Simulation summary

[LDA] sodium chromate(VI) (#63): hole mass (harmonic mean over directions) = 3.237 m_e
[GLLB-SC] Si₃GeO₈ (#47), uniaxially strained by +0.5% along [100]: hole mass (harmonic mean over directions) = 1.687 m_e
[r2SCAN] GaNbO4 (P21/c), on the lattice of AlNbO4: hole mass (harmonic mean over directions) = 1.892 m_e
[optB88-vdW] B4N3P (Cm), -0.75% biaxial strain in the (001) plane: hole mass (harmonic mean over directions) = 0.356 m_e
[PBE] CdZnSn2O6 (R3), -0.8% biaxial strain in the (0001) plane: hole mass (harmonic mean over directions) = 2.603 m_e, energy relative to the unstrained cell = 1.677 meV/atom, mean in-plane stress, positive in tension = -2.462 GPa
[PBE] Bi₂Ba₂O₂Se₃ (#12), uniaxially strained by +1.5% along [010]: hole mass (harmonic mean over directions) = 0.430 m_e
[LDA] Cu2AlGaO4 (P-3m1) (remark: doubtful): hole mass (harmonic mean over directions) = 3.624 m_e
[PBE] WCs₄TeO₆ (#143): hole mass (harmonic mean over directions) = 1.811 m_e
[r2SCAN] AlScN₂ (#156): hole mass (harmonic mean over directions) = 2.887 m_e
[optB88-vdW] GeC₃O₈ (#5), +4.5% isotropic strain within the (001) plane: hole mass (harmonic mean over directions) = 2.042 m_e
[PBEsol] BiK₂CPO₇ (#11), uniaxially strained by +1.5% along [100] (remark: doubtful): hole mass (harmonic mean over directions) = 1.469 m_e
[PBE] Mn₂K₂RbF₇ (#139), +0.5% isotropic strain within the (001) plane (remark: not the ground state): hole mass (harmonic mean over directions) = 1.255 m_e, largest spin moment on one atom = 4.148 μB, energy relative to the unstrained cell = 0.208 meV/atom, mean in-plane stress, positive in tension = 0.397 GPa